* Cu impurity at the Sigma 3 (111) symmetric tilt boundary about [1-10] in bcc Ta, Ta-site substitution at the loosest site, GB area per solute 0.76 nm²: r2SCAN (remark: this method missed its lab check) ΔE_seg (bulk Ta substitutional reference, negative = exothermic segregation) 0.82 eV